First-principles data

## Si: the Si(001) surface with 1 As, 2 B and 2 H added, structure c4f0a3
PBEsol results
energy change from the start: -1.00 eV